First-principles data

With r2SCAN+rVV10, we obtain for the ligand transfer F* + GaCl3 → Cl* + GaFCl2, which hands Cl to a top Si atom (originally bonded to 3 O and 1 F) on SiO$_{2}$(101) (α-cristobalite) with 4.9 F nm⁻² (1.63 nm² cell) a zero-point correction to the activation barrier from the adsorbed state of -0.02 eV, a ZPE(TS) − ZPE(separated reactants) of 0.00 eV, a ZPE contribution to the adsorption energy of the unreacted adsorbed state of 0.01 eV and a zero-point energy correction to the reaction energy, from separated reactants to separated products of -0.02 eV.
With r2SCAN+rVV10, we obtain for the reaction Sn(NMe2)4 → Sn(NMe2)3* + NMe2* (dissociative adsorption) on bare monoclinic HfO2(-111) (1.31 nm² cell) (remark: crowded by its periodic images; the saddle covers only a later part of the step) a zero-point energy correction to the activation energy from the adsorbed state of -0.03 eV and a zero-point correction to E$_{TS}$, with the separated reactants as the zero of energy of -0.03 eV.
With r2SCAN+rVV10, we obtain for the reaction NH3(g) → NH2* + H* (dissociative adsorption; NH2 goes to the Ge adatom and H to the Ge rest atom) at an adatom and the nearest rest atom (bare Ge and bare Ge) on clean Ge(111)-2x2, adatom model (1.66 nm² cell) a zero-point energy correction to the activation energy from the adsorbed state of -0.16 eV, a zero-point correction to E$_{TS}$, with the separated reactants as the zero of energy of -0.08 eV, a change in the pre-reaction adsorption energy on including ZPE of 0.09 eV and a ZPE correction to the reaction energy, separated reactants → product of -0.04 eV.
With r2SCAN+rVV10, we obtain for the etch step (*Si)Si(OH)3 + H2O(g) → *SiH + Si(OH)4(g) (H2O breaking the last Si-Si back bond; once the site has reacted with 2 H2O) on Si0.5Ge0.5(100)-(2×1), with one H on each dimer atom (at the Si that starts bonded to O at 1.63, O at 1.64, O at 1.64 and Si at 2.35 Å, whose 2.35 Å bond breaks, 1.22 nm² cell) (remark: one random arrangement of the alloy) a ZPE correction to the activation energy from the adsorbed state of 0.00 eV, a ZPE correction to E$_{TS}$ (referenced to the separated reactants) of 0.10 eV and a ZPE(adsorbed reactant state) − ZPE(separated reactants) of 0.11 eV.